Calculated properties

formula, space group, case, theory, remark, result
Be2Na2AsP, Imma, -, r2SCAN-L, -, electron effective mass 0.53 mₑ
Zr2Sn, I4/mmm, -, PET-OMat-S (machine-learned potential), -, K0 99 GPa
NaAgN2O6, R-3, -, HSE, -, average volume per atom 13.2 Å³/atom
MgCd5Se4Te2, P3m1, -, GGA-PBEsol, without LO-TO splitting, highest optical phonon frequency at Γ 284 cm^-1
YCu4Si2 (yttrium copper silicide), I4/mmm, -, PET-OMat-S (machine-learned potential), -, average volume per atom 14.2 Å³/atom
intermetallic VW, Fd-3m, at the lattice parameters of TaW, optPBE-vdW, -, electronic DOS in a window of about ±0.2 eV centered on the Fermi energy 1.200 states/eV per atom; avg. Fermi velocity vF 4.071 10⁵ m/s
La3SbBi2, P-3m1, -, LDA, -, K0 58 GPa
Ru4NiAu, P4/mmm, -, MACE-MPA-0 (machine-learned potential), -, E_f 0.20 eV atom⁻¹
intermetallic Y5Zn, P4/mmm, -, HSE, -, average volume per atom 30.4 Å³/atom
Rb2KCsBr4F4, Amm2, -, r2SCAN+D4, -, electron effective mass 1.40 mₑ
Mo6AlGe (molybdenum aluminum germanide), Pm-3, -, HSE, doubtful: it includes the strain energy of another functional's geometry, E_f -0.22 eV atom⁻¹
CsKRb2Te2 (cesium potassium rubidium telluride), P-3m1, -, PET-OMAD-S+D3(BJ) (machine-learned potential), -, GH 9.30 GPa; Young's modulus (Voigt–Reuss–Hill average) 23.74 GPa; single-crystal elastic constant C11 37.27 GPa; single-crystal elastic constant C12 20.67 GPa; single-crystal elastic constant C13 4.75 GPa; single-crystal elastic constant C33 30.04 GPa